Computed values

Formula, Space group, Theory, Remark, Result
CoNiCuIn, Pmmm, vdW-DF2, -, density of states within about 0.4 eV of the Fermi level 0.965 states/eV per atom; spin polarisation near the Fermi level -49.79 %; largest spin moment on one atom 1.277 μB
WTiC2, P31m, LDA, -, density of states within about 0.4 eV of the Fermi level 0.471 states/eV per atom
TiB, Cmcm, PBEsol, -, density of states within about 0.4 eV of the Fermi level 0.575 states/eV per atom
TaNb3Pd8, C2/m, r2SCAN, -, density of states within about 0.4 eV of the Fermi level 0.600 states/eV per atom; highest zone-centre vibration of the computed cell 219.6 cm⁻¹; energy of mixing from TaPd2 and NbPd2 in the Immm structure 0.460 meV/atom
Ni5Si, C2/m, r2SCAN, -, density of states within about 0.4 eV of the Fermi level 0.901 states/eV per atom; spin polarisation near the Fermi level -46.84 %; largest spin moment on one atom 0.466 μB
Ti2PtRuSi2, Pmn21, TASK, -, density of states within about 0.4 eV of the Fermi level 0.601 states/eV per atom
RhZr2, I4/mcm, r2SCAN, -, density of states within about 0.4 eV of the Fermi level 1.170 states/eV per atom
ScSeO, Cmce, r2SCAN+D3(BJ)-ATM, -, density of states within about 0.4 eV of the Fermi level 0.157 states/eV per atom
Gd3GaO, Pm-3m, r2SCAN, not the ground state, density of states within about 0.4 eV of the Fermi level 0.597 states/eV per atom; spin polarisation near the Fermi level 27.72 %; largest spin moment on one atom 7.140 μB
Hf5ZrGa3N3, Cm, HSE06, -, density of states within about 0.4 eV of the Fermi level 0.284 states/eV per atom; energy of mixing from Hf2GaN and Zr2GaN in the R3m structure 0.493 meV/atom
Ti2WC2, Cm, r2SCAN, -, density of states within about 0.4 eV of the Fermi level 0.275 states/eV per atom
Co5Ge, Amm2, r2SCAN, -, density of states within about 0.4 eV of the Fermi level 0.916 states/eV per atom; spin polarisation near the Fermi level -70.76 %; highest zone-centre vibration of the computed cell 297.0 cm⁻¹; largest spin moment on one atom 1.839 μB
Y2GaSi, Pm, BEEF-vdW, -, density of states within about 0.4 eV of the Fermi level 0.651 states/eV per atom; energy of mixing from YGa and YSi in the Cmcm structure -15.88 meV/atom
1T-niobium disulfide, -, HSE06+D3(BJ), -, density of states within about 0.4 eV of the Fermi level 0.396 states/eV per atom
Cd6S3SeTe2, C2/m, PBEsol, -, density of states within about 0.4 eV of the Fermi level 0.216 states/eV per atom
Ag3AuIn8, Pm-3m, r2SCAN, -, density of states within about 0.4 eV of the Fermi level 0.343 states/eV per atom; shear modulus (Hill average) 14.31 GPa; Young's modulus (Hill average) 39.65 GPa; highest zone-centre vibration of the computed cell 149.7 cm⁻¹; energy of mixing from AuIn2 and AgIn2 in the Fm-3m structure 0.704 meV/atom; Poisson's ratio (Hill average) 0.385